1. Mo (molybdenum) (space group Im-3m, no. 229), substitutional Al-Cl pair (both on Mo sites), supercell size: 108 sites: r2SCAN (remark: this method missed its lab check on indium's pairs in Cu and Ag; may not be converged with the k-mesh) E_bind for the most energetically favourable geometry found (positive if bound) 0.027 eV